Calculated properties

With TM, we obtain for AuSn2Bi intermetallic in P4/mmm a heat of formation of -0.09 eV per atom.
Calculations on SrIrNi in Imma (+1.6% uniaxial strain along [100], other dimensions held) with r2SCAN yield an average nearest-neighbor distance of 2.824 Å, a d_min(Ni–first shell) of 2.678 Å and a maximum distance from Ni to its first-shell neighbors of 2.686 Å.
Calculations on Cs4RbCuSb2 (cesium rubidium copper antimonide) in R-3m (uniaxially strained by -1% along [1-100]) with PET-MAD-S 1.6 (machine-learned potential) yield an average volume per atom of 43.5 Å^3/atom.
Calculations on Mg2InSbO6 in R3 (uniaxially strained by -2% along [0001]) with HSE06 yield a cell length a of 5.268 Å, a lattice parameter c of 13.81 Å, a theoretical density of 5.720 g cm⁻³, an average nearest-neighbor distance of 2.008 Å, a d_min(In–first shell) of 2.096 Å and a maximum distance from In to its first-shell neighbors of 2.255 Å. Experimentally, unstrained Mg2InSbO6 (rhombohedral Mg3TeO6 type, R-3) has a density of 5.43 g/cm³ (X-ray density).
With PET-OMat-S (machine-learned potential), we obtain for Hf3ZrC2S2 in P-6m2 (P-6m2 chemical order, 15% hetero-pairs) a total-energy difference E − E(ordered P3m1) of 0.628 meV per atom.
Calculations on W4Se5Te3 in Cm (+3.6% uniaxial strain along [010], other dimensions held) with SCAN yield a theoretical energy gap of 0.83 eV.
With r2SCAN, we obtain for PtIn7 intermetallic in Fm-3m an average volume per atom of 23.3 Å^3/atom.
Calculations on a 2D form of Ag2BrI with r2SCAN yield a cell length a of 4.429 Å, an average nearest-neighbor distance of 2.783 Å and a thickness d from the bottommost to the topmost atom of 4.030 Å.
Calculations on NaLaSn2O6 (sodium lanthanum tin oxide) in P4/mmm with MACE-MPA-0 (machine-learned potential) yield a K0 of 153 GPa.
With r2SCAN+D3(BJ), we obtain for C7H7NO3Te in P-1 an average volume per atom of 10.6 Å^3/atom.
Calculations on Co4AgNiAl2 intermetallic in Cmmm with MACE-MPA-0 (machine-learned potential) yield a shear modulus (VRH average) of 54.99 GPa, a Hill-averaged Young's modulus of 147.1 GPa, a νH of 0.338, an isotropic aggregate VP of 5.421 km/s, a polycrystalline shear wave velocity of 2.685 km/s and a Debye characteristic temperature from elastic data of 387.5 K.
Calculations on iridium diselenide in R-3m with HSE06+D3(BJ) yield a Fermi velocity averaged over the Fermi surface of 4.177 10⁵ m/s.
With r2SCAN0, we obtain for cesium tetrafluoromanganate(II) in I4/mmm a largest local magnetic moment (spin contribution) of 4.669 Bohr magnetons.
With rVV10, we obtain for MgNi5Sn intermetallic in P4/mmm an elastic stiffness c33 of 189.0 GPa, an elastic stiffness c44 of 62.76 GPa and a νH of 0.350.
Calculations on InGaS3 (indium gallium sulfide) in P61 (uniaxially strained by -4.5% along [0001], zero transverse strain) with WC yield a harmonic mean of the directional hole effective masses of 1.491 m_e.
Calculations on SnSi4C3Ge2 in Imm2 (-1% biaxial strain parallel to (100)) with r2SCAN+rVV10 yield an average volume per atom of 15.7 Å^3/atom.